{"compound": "Ag3AlGa2O6", "space_group": "C2/m", "method": "QSGW", "calculated band-gap energy [eV]": 3.14}
{"compound": "Mg2Sn2PAs3", "space_group": "C2", "method": "LAK", "heat of formation [eV per atom]": -0.40}
{"compound": "KCoO2", "space_group": "P4/nmm", "method": "rev-vdW-DF2+U", "remark": "not the ground state", "calculated band-gap energy [eV]": 0.87}
{"compound": "Al5P3As2", "space_group": "Imm2", "method": "LDA", "volume [Å^3/atom]": 21.0}
{"compound": "MgCdSi2P4", "space_group": "I-4, tetragonal", "system": "(001) plane strained biaxially by -1.2%", "method": "HISS", "remark": "without LO-TO splitting", "highest Γ-point phonon frequency [cm-1]": 512}
{"compound": "Ba3Sc2ZrO9", "space_group": "P-3m1, trigonal", "system": "(11-20) plane strained biaxially by +4.5%", "method": "r2SCAN", "frequency of the lowest Γ-point optical mode (negative values denote imaginary frequencies) [cm-1]": 63.74}
{"compound": "MgO", "space_group": "P42/mnm", "method": "PBEsol", "Voigt–Reuss–Hill shear modulus [GPa]": 37.16, "polycrystalline Young's modulus (Hill) [GPa]": 100.5, "C11 [GPa]": 126.2, "C12 [GPa]": 98.19, "C13 [GPa]": 98.57, "experiment": "MgO (NaCl type, Fm-3m): Young's modulus = 310 GPa (polycrystal); MgO (periclase, Fm-3m): shear modulus = 131 GPa (298 K, isotropic aggregate (VRH))"}
{"compound": "ordered In0.8Al0.2N", "space_group": "I-4m2, tetragonal", "method": "GW (G0W0 from r2SCAN)", "calculated minimum direct band gap [eV]": 0.616}
{"compound": "TiCuAg", "space_group": "I4mm, tetragonal", "method": "PBEsol", "volume [Å^3/atom]": 14.7}
{"compound": "V2SSe2Te", "space_group": "P3m1, trigonal", "method": "rVV10", "calculated band-gap energy [eV]": 0.00}
{"compound": "BiF3", "space_group": "Cmcm, orthorhombic", "method": "HSE06+D3", "remark": "without LO-TO splitting", "highest Γ-point phonon frequency [cm-1]": 427}
{"compound": "Hg4SSeTe2", "space_group": "Amm2, orthorhombic", "method": "LDA", "heat of formation [eV per atom]": -0.15}